formula & case & method & remark & core-level C 1s binding energy (from the vacuum level of the adsorbate-free surface, calibrated to one measured line) [eV] \\
\hline
CH3-terminated amorphous SiO2 (4.1 Si-CH3 nm⁻²) & C atom (in C3H6O2; bonded to 2 O and C, and to C of the surface) of reacted EtCOOH (turned into C4H9O2 (with CH3 from the slab, on Si)), adsorbed at an areal density of 0.69/nm² & HSE06 ΔSCF on r²SCAN+rVV10 geometries & its lab check passed, but had no case like this; one small patch, and a learned potential made the glass; other products may be lower & 293.20 \\